{"compound": "Mg₃CdTe₄(001) surface", "space_group": "P4̄m2, tetragonal", "system": "top layer half a layer of Cd, then Te", "method": "r²SCAN+rVV10", "computed Eg,surf [eV]": 2.46}
{"compound": "La₂TeF₄(101̄4) surface", "space_group": "R3̄m, rhombohedral", "system": "top layer F, then F and La", "method": "r2SCAN", "computed Eg,surf [eV]": 2.40}
{"compound": "Rb4Fe2S5", "space_group": "P-1", "system": "(001) surface, ending in S over Rb", "method": "r²SCAN+rVV10", "computed Eg,surf [eV]": 1.29}
{"compound": "La₂MoO₅(211) surface", "space_group": "I4/m, tetragonal", "system": "top layer 4 O, then MoO", "method": "r²SCAN+U", "computed Eg,surf [eV]": 1.40}
{"compound": "FeVO₄·H₂O(001) surface", "space_group": "P1̄, triclinic", "system": "top layer O, then O and FeH₂", "method": "r²SCAN+U", "computed Eg,surf [eV]": 2.55}
{"compound": "HfSe₃(010) surface", "space_group": "Cmcm, orthorhombic", "system": "top layer 2 Se, then Hf", "method": "r²SCAN+rVV10", "computed Eg,surf [eV]": 0.36}
{"compound": "Sr₂Hf₃O₈(311̄) surface", "space_group": "C2/m, monoclinic", "system": "top layer 2 O, then Hf", "method": "r2SCAN", "computed Eg,surf [eV]": 4.53}
{"compound": "Sr₆MnIn(BO₃)₆(11̄2) surface", "space_group": "P1̄, triclinic", "system": "top layer O, then O, 2 O, B and Sr", "method": "r²SCAN+U", "computed Eg,surf [eV]": 1.10}
{"compound": "thoreaulite (SnTa₂O₆)", "system": "(001) facet, top layer O, then O and O", "method": "r2SCAN", "computed Eg,surf [eV]": 2.45}
{"compound": "γ-Ni₂SiO₄(100) surface", "system": "top layer half a layer of Ni₂O₄, then Si, Ni₂O₄, Si, Ni₂O₄, Si, Ni₂O₄ and Si", "method": "r²SCAN+U", "computed Eg,surf [eV]": 2.32}
{"compound": "Li₈SiO₆(112̄0) surface", "space_group": "P6₃cm, hexagonal", "system": "top layer O, then 3 Li (out of Li₃O) and Li₂O₂", "method": "r2SCAN", "computed Eg,surf [eV]": 2.66}
{"compound": "InGa₂Cl₇(100) surface", "space_group": "Pna2₁, orthorhombic", "system": "top layer Cl, then Cl, Cl and InGa", "method": "r²SCAN+rVV10", "computed Eg,surf [eV]": 3.90}